Formula, Symmetry, Case, Functional, Theoretical bandgap [eV]
tantalum molybdenum sulfide TaMoS₄, Cm, "biaxial ε∥ = +0.75%, (100) plane", PBE+D3(BJ), 0.00